{"formula": "SnGeSi4", "sg": "Imm2", "xc": "PET-OMat-S (machine-learned potential)", "bulk modulus K [GPa]": 70}
{"formula": "Na4HgP2", "sg": "R-3m", "xc": "HSE06@PBE", "calculated largest Eg near the Fermi energy [eV]": 1.594, "calculated energy gap between occupied and unoccupied states [eV]": 1.594}
{"formula": "GeO2", "case": "(101)-oriented slab, ca. 7 Å thick", "xc": "PBE", "EA [eV]": 4.98}
{"formula": "orthorhombic TiNiSi", "sg": "Pnma", "case": "(100) surface, 9.2 Å film", "xc": "PBE", "DOS within ~0.2 eV of EF [states/eV per atom]": 0.689}
{"formula": "Mg2Mo3O8", "sg": "P6_3mc", "xc": "RPBE", "remark": "doubtful: the cell's symmetry or starting geometry may have kept it from a lower structure", "DOS within ~0.4 eV of EF [states/eV per atom]": 0.069}
{"formula": "Ta2O5", "sg": "Pbam", "case": "neutral Ta interstitial, 28-atom cell, O-rich", "xc": "r2SCAN", "remark": "doubtful: it includes the strain energy of another functional's geometry", "energy of formation [eV]": 14.26}
{"formula": "2H delafossite AgAlO2", "case": "neutral interstitial hydrogen, 32-atom supercell", "xc": "HSEsol", "remark": "doubtful", "net magnetic moment of the simulation cell (spin only) [Bohr magnetons]": 0.500, "maximum local spin moment [Bohr magnetons]": 0.081}
{"formula": "Pd3PtSe4S4", "sg": "P-1", "xc": "MACE-MPA-0 (machine-learned potential)", "remark": "doubtful: it relaxed to a cell whose proportions differ from the given one's by over 8%", "polycrystalline shear modulus in the Voigt-Reuss-Hill approximation [GPa]": 18.40, "VRH-averaged elastic modulus E [GPa]": 45.37, "frequency of the highest optical mode at Γ in the computed cell [cm-1]": 363.7, "energy of mixing ΔE_mix (reference states: PdSeS and PtSeS, both in space group P21/c) [meV per atom]": -3.023, "νH": 0.233, "polycrystalline longitudinal sound velocity [km s⁻¹]": 3.060}
{"formula": "CdSnAs2", "sg": "R-3m", "case": "(11-20) surface, 7.9 Å film", "xc": "LDA", "electron work function [eV]": 4.78}
{"formula": "InBi", "case": "(100)-oriented slab, ≈12 Å thick, Bi → As substitution at the outermost Bi sites", "xc": "WC", "remark": "doubtful", "DOS within ~0.2 eV of EF [states/eV per atom]": 0.299}
{"formula": "L10 MnGa (101) surface", "case": "6.5 Å thick layer", "xc": "PBE", "DOS within ~0.2 eV of EF [states/eV per atom]": 0.694, "spin polarisation in the vicinity of the Fermi level [%]": -23.94, "maximum local spin moment [Bohr magnetons]": 2.908}
{"formula": "zinc-blende SiGe", "sg": "F-43m", "case": "(110) surface, 11.8 Å film, hydrogen-capped", "xc": "HSE06@PBE", "calculated Eg [eV]": 1.57, "experiment": "Si0.5Ge0.5 (alloy, amorphous): optical gap = 1.45 eV (film, hydrogenated a-Si,Ge:H, about 50 at.% Ge, glow discharge, Tauc plot)"}
{"formula": "ordered HfS0.5Se0.5Te", "sg": "Cm", "xc": "PBE+D3(BJ)", "E_form [eV atom⁻¹]": -1.14}
{"formula": "Fe2Co3NiO8", "sg": "R-3m", "xc": "PET-OMat-S (machine-learned potential)", "atomic volume [Å3/atom]": 10.0}
{"formula": "ordered In0.5Al0.5As0.5P0.5", "sg": "Pmm2", "case": "neutral phosphorus-on-arsenic antisite defect, 32-atom supercell", "xc": "PBEsol", "average nearest-neighbor outward relaxation at the defect site [Å]": -0.063, "maximum displacement of a host atom from its unrelaxed position [Å]": 0.069}
{"formula": "ordered In0.25Ga0.75N", "sg": "P3m1", "case": "neutral nitrogen-site vacancy (site 2 of 4), 32-atom supercell, referenced to the pure elements", "xc": "PBEsol", "energy of formation [eV]": 3.45}
{"formula": "MoW2Al", "sg": "Imm2", "xc": "PET-MAD-S 1.6 (machine-learned potential)", "atomic volume [Å3/atom]": 15.6}
{"formula": "ordered Cd0.5Zn0.5Te (11-20) surface", "sg": "R3m", "case": "6.8 Å thick layer", "xc": "PBE", "ionisation energy [eV]": 5.28}
{"formula": "Ni3Cu2 (110) surface", "sg": "I4/mmm", "case": "7.0 Å thick layer", "xc": "SevenNet-l3i5 (machine-learned potential)", "surface energy per unit area [J/m2]": 1.85}
{"formula": "HfTiMo2O8", "sg": "P2", "xc": "PBE", "net magnetic moment μ [μ_B/atom]": 0.32}
{"formula": "CoIrPdNi5Si8", "sg": "Pm", "xc": "PBEsol", "DOS within ~0.4 eV of EF [states/eV per atom]": 0.284, "energy of mixing ΔE_mix (reference states: CoPd2Ni5Si8 and CoIr2Ni5Si8, both in space group Pm) [meV per atom]": -2.717}
{"formula": "SnSi5 (100) surface", "sg": "I-4m2", "case": "7.9 Å film with H-terminated surfaces", "xc": "rSCAN", "EA [eV]": 3.63}
{"formula": "1T-PtTe2", "xc": "PBE+D3(BJ)", "remark": "doubtful", "DOS within ~0.4 eV of EF [states/eV per atom]": 0.379}
{"formula": "MoGeSi", "sg": "C2/m", "xc": "PBEsol", "lattice parameter a [Å]": 8.632, "lattice constant b [Å]": 3.245, "lattice constant c [Å]": 6.506, "ρ_calc [g/cm³]": 7.736, "average nearest-neighbor distance [Å]": 2.604, "lattice angle β of the conventional cell [degrees]": 112.1}
{"formula": "In5AlN4AsP", "sg": "Cm", "xc": "PET-MAD-S 1.6 (machine-learned potential)", "E_form [eV atom⁻¹]": -0.22}
{"formula": "CdCl2", "case": "sulfur incorporated on the chlorine sublattice in a sheet, 1 in every 24 substituted", "xc": "LDA", "remark": "doubtful: it includes the strain energy of another functional's geometry", "substitution energy [eV]": 2.85}
{"formula": "epsilon-InSe", "case": "2D form, layer count 1", "xc": "r2SCAN+rVV10", "ionisation energy [eV]": 6.32}
{"formula": "In5NP3As", "sg": "Imm2", "case": "(010) surface, 8.2 Å film", "xc": "LDA", "calculated lowest direct bandgap [eV]": 0.263}
{"formula": "ordered Zr0.5Ti0.5O2", "sg": "Pmma", "case": "niobium incorporated on the titanium sublattice, 12.5% Nb doping", "xc": "PBE", "remark": "doubtful", "net magnetic moment of the simulation cell (spin only) [Bohr magnetons]": 0.097, "maximum local spin moment [Bohr magnetons]": 0.021}
{"formula": "TiIrO4", "sg": "Cmmm", "xc": "SevenNet-l3i5 (machine-learned potential)", "polycrystalline shear modulus in the Voigt-Reuss-Hill approximation [GPa]": 77.47, "VRH-averaged elastic modulus E [GPa]": 209.2}
{"formula": "InGaSe2", "sg": "R3m", "case": "sheet, 2 layers", "xc": "PBE+D3(BJ)", "remark": "doubtful", "EA [eV]": 4.36}
{"formula": "Mo", "case": "(110) film, about 9 Å thick", "xc": "rSCAN", "DOS within ~0.2 eV of EF [states/eV per atom]": 0.865}